When a Σ5(310) grain boundary in Mo with O at interstitial site 3, substitutional C at the loose site and substitutional O at the tight site is calculated with r2SCAN (on a learned potential's structure, cutoff ev: 600, lead ang: 28, mesh ang: 42, transmission mesh ang: 260), the specific resistance is 2.463 fΩ m².
When oxygen on Cu(111) at +3% strain is calculated with the mean of r2SCAN and BEEF-vdW, the O adsorption energy at 1/4 ML is -1.69 eV, the O adsorption energy from 1/4 to 1/2 ML is -0.48 eV, the O adsorption energy from 1/2 to 1 ML is 0.92 eV, the change in work function at 1/4 ML is 1 eV, the upright O vibration at 1/4 ML is 428 cm⁻¹ and the energy of swapping the top two layers under oxygen is 0.00 eV/atom.